Calculated properties

With DFT (PBEsol), we obtain for CoPO (space group P2_13) an elastic constant C44 of 83.37 GPa, a Poisson's ratio (Hill average) of 0.259, a longitudinal speed of sound in a polycrystal of 7.723 km/s, a transverse speed of sound in a polycrystal of 4.408 km/s and an elastic Debye temperature of 672.4 K.